{"compound": "Cs2Ni3Se4", "space_group": "Fmmm", "system": "(110) facet, 5.4 Å film", "method": "PET-OMat-S (machine-learned potential)", "surface energy [J/m²]": 0.51}